Simulation summary

Within r²SCAN, Zn12Au6Rh [R-3m] is found to have a formation energy per atom of -0.16 eV per atom.
InZr3S [Cmcm] was studied in r²SCAN, where its formation energy per atom equals -0.96 eV per atom.
CrLaSb3 [Pbcm] was studied in r2SCAN+rVV10, where its formation energy per atom equals -0.66 eV per atom.
Within r²SCAN, Pt8B2P [C2/m] is found to have a formation energy per atom of -0.26 eV per atom.
Within r²SCAN, Cs3HS2O8 [C2/m] is found to have a formation energy per atom of -1.86 eV per atom.
Within r2SCAN+rVV10, C28H22N8O6 [P-1] is found to have a formation energy per atom of -0.15 eV per atom.
Within r²SCAN, Zn2Au9Ca3 [Immm] is found to have a formation energy per atom of -0.55 eV per atom.
Within r2SCAN+U+rVV10, VCd3Cl8 [R-3m] is found to have a formation energy per atom of -1.42 eV per atom.
SrCsAsCl6 [P312] was studied in r2SCAN+rVV10, where its formation energy per atom equals -1.83 eV per atom.
IrTiSr [P4/nmm] was studied in r²SCAN, where its formation energy per atom equals -0.58 eV per atom.
Within r2SCAN+rVV10, AlAg2GeTe4 [Pmn21] is found to have a formation energy per atom of -0.16 eV per atom.
Within r²SCAN, Zn2Nb Laves phase is found to have a formation energy per atom of -0.23 eV per atom.